First-principles data

We ran r²SCAN+rVV10 on copper-site nickel in AgCuIn4 (Cccm) (1/6 substitution) and found that its ΔE_sub is -0.29 eV.
We ran PET-MAD-S 1.6 (machine-learned potential) on Bi substituting for P in chalcopyrite ZnSnP2 (I-42d) (1 in 16) and found that its ΔE_sub is 1.18 eV.
We ran DFT (r2SCAN) on hafnium-site zirconium in HfNb2Mo (F-43m) (1/8 substitution) and found that its ΔE_sub is 0.02 eV.
When platinum-site phosphorus in PtTe2 (P-3m1) (1/9 substitution) is calculated with DFT (r2SCAN) (remark: doubtful), the ΔE_sub is 1.76 eV.
When silver-site platinum in stannite-type Ag2ZnSnS4 (1/8 substitution) is calculated with hybrid DFT (HSE06) (remark: doubtful: it includes the strain energy of another functional's geometry), the ΔE_sub is 1.69 eV.
When Sc substituting for Ti in Mg2TiPd9 (P4/mmm) (1 in 4) is calculated with DFT (PBEsol), the ΔE_sub is -0.49 eV.
We ran DFT (r2SCAN) on Nb substituting for Sc in thortveitite (Sc2Si2O7) (C2/m) (1 in 6) and found that its ΔE_sub is 4.78 eV.
We ran hybrid DFT (HSE06) on Nb substituting for W in VWCr2 (P4/mmm) (1 in 8) and found that its ΔE_sub is 0.42 eV.
We ran DFT (r2SCAN) on O substituting for C in Nb4ZnAlC2 (P-6m2) (1 in 8) and found that its ΔE_sub is -1.38 eV.
We ran hybrid DFT (HSE06) on phosphorus-site chlorine in SrPdP (I41md) (1/10 substitution) and found that its ΔE_sub is -0.90 eV.
When chromium at a substitutional site in Mn (Fm-3m) (1/27 substitution) is calculated with hybrid DFT (HSE06), the ΔE_sub is 1.35 eV.
We ran DFT (r2SCAN) on Sn substituting for Bi (site 1 of 2) in Ni2InBi (P-6m2) (1 in 9) and found that its ΔE_sub is -0.63 eV.
We ran r²SCAN+SOC on silver-site cadmium in Pd5AgP (P4/mmm) (1/4 substitution) (remark: doubtful: it includes the strain energy of another functional's geometry) and found that its ΔE_sub is -1.13 eV.
We ran DFT (LDA) on I substituting for Se (next to 3 Sb) in Ge2Sb4Se3Te5 (Cm) (1 in 9) (remark: doubtful: it includes the strain energy of another functional's geometry) and found that its ΔE_sub is 0.01 eV.
We ran PET-OMat-S (machine-learned potential) on tellurium-site sulfur (3-fold site) in Fe3Te4 (R-3) (1/16 substitution) and found that its ΔE_sub is -0.62 eV.
When aluminum-site silicon (site 3 of 3) in In2Al5Sb7 (I-4m2) (1/10 substitution) is calculated with optB88-vdW, the ΔE_sub is 1.78 eV.
When ruthenium-site gold in RuNi3Al4 (Cmmm) (1/4 substitution) is calculated with optPBE-vdW, the ΔE_sub is 1.18 eV.
When thallium-site nickel (site 1 of 2) in RbScTl2Cl6 (R3) (1/6 substitution) is calculated with DFT (r2SCAN), the ΔE_sub is 2.48 eV.
When tellurium-site antimony (next to 3 Cd and 1 Zn) in CdZn4Se2Te3 (Cm) (1/9 substitution) is calculated with DFT (r2SCAN), the ΔE_sub is 1.50 eV.
We ran DFT (PBEsol) on titanium-site manganese in LN-type ZnTiO3 (1/8 substitution) and found that its ΔE_sub is 4.39 eV.
We ran PET-OMat-S (machine-learned potential) on selenium-site bismuth (next to 1 Y) in Ba2YInSe5 (P21) (1/20 substitution) and found that its ΔE_sub is 3.34 eV.
We ran DFT (PBEsol) on antimony-site arsenic in BaMg2Sb2 (C2/c) (1/16 substitution) and found that its ΔE_sub is -0.37 eV.
When barium-site rubidium in BaSnO3 (Imma) (1/6 substitution) is calculated with PET-OMat-S (machine-learned potential) (remark: doubtful), the ΔE_sub is 4.41 eV.
We ran r²SCAN+D3(BJ) on antimony-site lead in SbSeCl (R-3m) (1/8 substitution) (remark: doubtful: a missing or small moment may come from starting with too little spin, or none) and found that its ΔE_sub is -0.26 eV.
We ran PET-MAD-S 1.6 (machine-learned potential) on bismuth-site antimony in LaNiBi (P63/mmc) (1/12 substitution) and found that its ΔE_sub is -0.79 eV.
When lead-site bismuth (site 2 of 3) in Pb3CdSnTe5 (Cm) (1/9 substitution) is calculated with PET-OMAD-S (machine-learned potential), the ΔE_sub is 0.35 eV.
We ran MACE-MPA-0 (machine-learned potential) on selenium-site sulfur in Pd3Se2 (R3) (1/14 substitution) and found that its ΔE_sub is 0.28 eV.
When oxygen-site hydrogen (site 3 of 8) in SiO2 (P1) (1/32 substitution) is calculated with hybrid DFT (HSE06) (remark: doubtful: it includes the strain energy of another functional's geometry), the ΔE_sub is 6.65 eV.
We ran PET-MAD-S 1.6 (machine-learned potential) on selenium-site sulfur in ordered YTe0.5Se0.5 (P63/mmc) (1/8 substitution) and found that its ΔE_sub is -0.53 eV.
When niobium-site gold (5-fold site) in Ba2Nb5O9 (P4/mmm) (1/10 substitution) is calculated with DFT (PBEsol), the ΔE_sub is 4.46 eV.
We ran DFT (PBEsol) on Lu substituting for Np in NpCuPO (P4/nmm) (1 in 8) and found that its ΔE_sub is -1.12 eV.
When strontium-site potassium in SrCa2WN4 (Pmn21) (1/4 substitution) is calculated with DFT (LDA) (remark: doubtful: it includes the strain energy of another functional's geometry), the ΔE_sub is 3.46 eV.